Task: estimate the r2SCAN meta-GGA result for CrPd₄(110) in I4/m, #87 (4.3 Å film) (remark: not the ground state).
Answer: E_surf 1.9 J m⁻²

Q: What does r2SCAN+SOC give for Ca5Ge3H in I4/mcm?
A: The electronic density of states near the Fermi level (within about 0.4 eV) is 0.470 states/eV per atom.

Q: What does r2SCAN meta-GGA give for KLaSSe in R3m?
A: The directionally averaged hole effective mass (harmonic mean) is 0.800 mₑ.

Q: What does DFT (PBEsol) give for Li₂TeS₃ in P2₁/c, #14?
A: The ΔH_f is -0.7 eV atom⁻¹.